{"compound": "amorphous In-Zn oxide (In:Zn = 1:2)", "system": "Zn atom (bonded to 4 O at 1.90 to 2.15 Å), defect-free, quenched sample 5", "method": "HSE06 on r²SCAN geometries", "remark": "such values missed their lab check; a learned potential made the glass", "C_Q(⁶⁷Zn) [MHz]": 29.9}
{"compound": "amorphous In-Zn oxide (In:Zn = 1:3)", "system": "Zn atom (bonded to 4 O; 3.03 Å from the defect) at an O vacancy (charge +2; the missing O was bonded to 4 Zn; nearest metals Zn at 1.5 Å, Zn at 1.9 Å, Zn at 2.8 Å, Zn at 2.9 Å and Zn at 3.0 Å)", "method": "LAK on r²SCAN geometries", "remark": "such values missed their lab check; a learned potential made the glass; includes a lasting rearrangement of the glass", "C_Q(⁶⁷Zn) [MHz]": 26.1}
{"compound": "non-crystalline Ga-Zn oxide of metal composition Ga:Zn = 1:1", "system": "Zn atom (with a share of the trapped electrons; neighbours O at 2.00, 2.09 and 2.17 Å; nearest metal Ga at 2.44 Å; 5.45 Å from the defect) at an O vacancy holding one H (charge -1; as H on metal; the missing O was bonded to 2 Ga and 1 Zn; nearest metals Zn at 1.7 Å, Ga at 1.9 Å, Zn at 2.5 Å, Zn at 3.0 Å and Ga at 3.1 Å)", "method": "HSE06 on r²SCAN geometries", "remark": "such values missed their lab check; a learned potential made the glass; metals trap two of the electrons; includes a lasting rearrangement of the glass", "C_Q(⁶⁷Zn) [MHz]": -22.4, "quadrupole asymmetry parameter η": 0.29}
{"compound": "amorphous InGaZnO4 of low density (5.24 g/cm³)", "system": "Zn atom (bonded to 4 O; 1.80 Å from the defect) at an O vacancy (charge +2; the missing O was bonded to 1 In, 1 Ga and 1 Zn; nearest metals Zn at 1.8 Å, In at 2.3 Å, Ga at 2.5 Å, Ga at 3.5 Å and In at 4.0 Å)", "method": "HSE06 on r²SCAN geometries", "remark": "such values missed their lab check; a learned potential made the glass; includes a lasting rearrangement of the glass", "C_Q(⁶⁷Zn) [MHz]": -23.6}
{"compound": "non-crystalline Ga-Zn oxide of metal composition Ga:Zn = 1:2", "system": "Zn atom (bonded to 4 O; 3.96 Å from the defect) at an O vacancy (charge +2; the missing O was bonded to 1 Ga and 3 Zn; nearest metals Ga at 2.1 Å, Zn at 2.3 Å, Zn at 2.4 Å, Zn at 2.5 Å and Zn at 3.2 Å)", "method": "LAK on r²SCAN geometries", "remark": "such values missed their lab check; a learned potential made the glass", "C_Q(⁶⁷Zn) [MHz]": -12.8}
{"compound": "amorphous In-Zn oxide (In:Zn = 1:5)", "system": "Zn atom (bonded to 4 O; to 3 O without the defect; 2.37 Å from the defect) at interstitial H (charge -1; as a hydroxyl; nearest metals Zn at 2.2 Å, Zn at 2.3 Å, Zn at 2.4 Å, Zn at 2.4 Å and Zn at 2.5 Å)", "method": "r2SCAN", "remark": "such values missed their lab check; a learned potential made the glass; metals trap two of the electrons, and in HSE06 such forms are almost never as stable as charge +1; includes a lasting rearrangement of the glass", "C_Q(⁶⁷Zn) [MHz]": 29.7, "quadrupole asymmetry parameter η": 0.29}
{"compound": "non-crystalline Ga-Zn oxide of metal composition Ga:Zn = 1:5", "system": "Zn atom (bonded to 4 O at 1.94 to 2.08 Å), no defects, quench #3", "method": "HSE06 on r²SCAN geometries", "remark": "such values missed their lab check; a learned potential made the glass", "C_Q(⁶⁷Zn) [MHz]": -20.3}
{"compound": "non-crystalline In-Zn oxide of metal composition In:Zn = 2:1", "system": "Zn atom (bonded to 4 O; 2.42 Å from the defect) at two interstitial H from a split H2 (charge 0; as one H on metal and a hydroxyl; the metals nearest to either H are Zn at 1.6 Å, Zn at 2.4 Å, In at 2.5 Å, Zn at 2.6 Å and In at 2.7 Å)", "method": "r2SCAN", "remark": "such values missed their lab check; a learned potential made the glass", "C_Q(⁶⁷Zn) [MHz]": -13.4, "quadrupole asymmetry parameter η": 0.35}
{"compound": "amorphous 1:3:6 indium-gallium-zinc oxide", "system": "Zn atom (bonded to 4 O; 3.84 Å from the defect) at an O vacancy (charge +2; the missing O was bonded to 1 Ga and 2 Zn; nearest metals Zn at 2.3 Å, Zn at 2.4 Å, Zn at 2.9 Å, Ga at 3.0 Å and Ga at 3.1 Å)", "method": "LAK on r²SCAN geometries", "remark": "such values missed their lab check; a learned potential made the glass; includes a lasting rearrangement of the glass", "C_Q(⁶⁷Zn) [MHz]": 30.6}
{"compound": "non-crystalline In-Zn oxide of metal composition In:Zn = 1:1", "system": "Zn atom (bonded to 4 O; 3.19 Å from the defect) at an O vacancy with one H 4.1 Å away (charge -1; as H on metal; the missing O was bonded to 2 In and 2 Zn; the metals nearest to the vacant site are Zn at 1.6 Å, In at 1.8 Å, In at 2.5 Å, In at 3.1 Å and Zn at 3.3 Å)", "method": "LAK on r²SCAN geometries", "remark": "such values missed their lab check; a learned potential made the glass; metals trap two of the electrons, and in HSE06 such forms are almost never as stable as charge +1", "C_Q(⁶⁷Zn) [MHz]": 17.2}
{"compound": "amorphous In-Ga-Zn oxide (In:Ga:Zn = 2:1:3)", "system": "Zn atom (bonded to 4 O; to 3 O without the defect; 3.27 Å from the defect) at interstitial H (charge -1; as a hydroxyl; nearest metals Zn at 2.2 Å, In at 2.4 Å, In at 2.6 Å, Zn at 2.7 Å and Zn at 2.8 Å)", "method": "r2SCAN", "remark": "such values missed their lab check; a learned potential made the glass; it may ionize in a larger cell; metals trap two of the electrons, and in HSE06 such forms are almost never as stable as charge +1", "C_Q(⁶⁷Zn) [MHz]": 29.9, "quadrupole asymmetry parameter η": 0.42}